Computed values

At the AM05 level, a (001) film of Fe4Al3 (about 10 Å thick ({100} on the underlying cubic axes)) shows a work function Φ of 3.44 eV.
According to r2SCAN, ordered Y2Si0.5Ge0.5S(100) [No. 119] (11.3 Å thick film) has a DOS near EF (about ±0.2 eV) of 0.168 states/eV per atom.
According to r2SCAN, gold-site manganese in A15 AuTa3 [No. 223] (1 of 8 replaced) has a DOS near EF (about ±0.4 eV) of 0.975 states/eV per atom.
At the LDA level, GeSeTe [No. 11] shows a DOS near EF (about ±0.2 eV) of 0.055 states/eV per atom.
At the PBEsol level, AlZr2Si2(100) [No. 71] (3.9 Å thick film) shows a computed band gap of 0.00 eV.
According to rev-vdW-DF2, a (11-20) surface slab of AuLaAs (thickness ≈ 9 Å, indices referred to the ordered cell, Ag substituted for the outermost Au) has a work function Φ of 4.04 eV.
At the HLE17 level, ScKSeTe(11-20) [No. 160] (6.1 Å thick film) shows an electron affinity χ of 4.10 eV.
In the lab, bulk SnI2 (C2/m) shows a band gap of 2.4 eV. At the HSE03 level, a 2D sheet of SnI2 (tin(II) iodide) [No. 12] (layer number N = 1) shows a computed band gap of 2.53 eV.
At the r2SCAN+SOC level, a neutral interstitial lithium atom in ordered Si3.5Ge1.5C2 [No. 1] (28-atom host supercell) shows a DOS near EF (about ±0.4 eV) of 0.117 states/eV per atom.
At the r2SCAN+rVV10 level, gallium-site zinc in GaNi4Sc2Ge3 [No. 115] (1 of 4 replaced) shows a DOS near EF (about ±0.4 eV) of 0.588 states/eV per atom.
According to r2SCAN+D3(BJ), a neutral S-on-Se antisite (site 1 of 4) in ZrSSe [P3m1] (36-atom cell, from the pure elements) has a formation energy of -0.44 eV.
At the PBEsol+DMFT level, BaFe2F8 [C2] shows a maximum dynamically screened moment of a d shell in the paramagnetic state of 4.803 μB and a highest instantaneous on-site magnetic moment of the d electrons of 4.821 μB.